| formula | space group | case | functional | remark | result |
|---|---|---|---|---|---|
| ZnAs2F12 | P-1 | O substituting for F (site 6 of 6), 1 in 36 | PBEsol+D3 | doubtful: it includes the strain energy of another functional's geometry | substitutional energy 3.38 eV |
| ordered Sn0.5Ge0.5PtO4 | Immm, orthorhombic | - | GGA-PBEsol | - | enthalpy of formation -1.11 eV/atom |
| Ti2GaN | - | (11-20) thin film, ~9 Å thick, indexed on the ordered crystal's axes | r²SCAN | - | density of states within about 0.2 eV of the Fermi energy 0.565 states/eV per atom |
| Y3Sc2 | R-3m, rhombohedral | neutral Y antisite on the Sc site, supercell of 35 atoms, under yttrium-rich conditions | r²SCAN | - | E_form 0.18 eV |
| (100) Zr4NiGa surface | I422, tetragonal | thickness t = 6.7 Å | r²SCAN | - | density of states within about 0.2 eV of the Fermi energy 0.935 states/eV per atom |
| PbSnTe2 | R-3m, rhombohedral | - | r²SCAN | - | atomic volume 33.6 Å^3/atom |
| Sc15Mo3N16F2 | P-1, triclinic | close dopant pair | PET-OMAD-S (machine-learned potential) | - | defect pairing energy (negative when pairing is favourable) 0.600 eV |
| Zr2GeAsTe2 | P-4m2, tetragonal | - | rev-vdW-DF2 | - | density of states within about 0.4 eV of the Fermi energy 0.360 states/eV per atom |